tetragonal RbBa<sub>2</sub>AcF<sub>8</sub> [I-4m2] | r2SCAN | electric field gradient V<sub>zz</sub> at Rb -1.34 ×10²¹ V/m² | electric field gradient asymmetry η at the rubidium nucleus 0.00 | magnitude of the Rb quadrupole coupling constant 4.32 MHz | highest Rb NQR frequency 2.16 MHz | electric field gradient V<sub>zz</sub> at Ac 5.62 ×10²¹ V/m² | electric field gradient asymmetry η at the actinium nucleus 0.00
orthorhombic Bi<sub>2</sub>FeF<sub>11</sub> [Ibam] | r2SCAN+U | bismuth 6s density of states at the Fermi energy per eV per bismuth atom 0.29 | bismuth 6p density of states at the Fermi energy per eV per bismuth atom 0.025 | iron 3d density of states at the Fermi energy per eV per iron atom 0.098 | fluorine 2p density of states at the Fermi energy per eV per fluorine atom 0.095
Mn(O2)F4 [P-1] | r2SCAN+rVV10 | transport spin polarization 100 %
C16H18ClN3O [P-1] | r2SCAN+rVV10 shifted to the HSE06 gap | threshold energy for direct absorption of 1 per micrometer 3.25 eV | calculated onset energy in excess of the band gap E<sub>g</sub> 0.00 eV | threshold energy for direct absorption of 10 per micrometer 3.43 eV | 589 nm absorption coefficient due to k-conserving transitions 0.00 per μm | ideal solar cell efficiency for a 0.5 μm thick absorber with direct absorption only 2.5 %
rhombohedral BaAlF<sub>6</sub> [R-3m] | r2SCAN | d(log moment)/d(log volume) 0.07 | inverse volume compressibility 61.3 GPa
rhombohedral Tl<sub>3</sub>CuF<sub>6</sub> [R-3m] | HSE06 | calculated minimum direct band gap 1.75 eV | calculated band gap with SOC 1.73 eV
orthorhombic YBi<sub>2</sub> [Pnma] | r2SCAN+rVV10 | distance between nearest bismuth atoms 3.19 Å | d<sub>NN</sub>(Y–Bi) 3.22 Å
Pd15Ga4Bi [P4/mmm] | r2SCAN | unscreened Drude ħω_p 3.12 eV | smallest principal value of unscreened ħω_p 2.47 eV | LSPR quality factor −ε′/ε″ (λ = 633 nm) 0.16 | absorptance averaged over the solar spectrum in the opaque limit 37 % | visible light transmittance of a 10 nm film 15 % | bandwidth of hyperbolic dispersion 0.00 eV